Calculated properties

[EAM (force field)] Cu2Al3 (space group No. 164), under biaxial strain of -0.8% in the (0001) plane: lowest optical phonon at the zone centre (negative if imaginary) = 109.4 cm⁻¹
[PET-OMat-S (machine-learned potential)] B1 VC, biaxially strained by +2% in the (001) plane, cell otherwise fixed: lowest optical phonon at the zone centre (negative if imaginary) = 502.5 cm⁻¹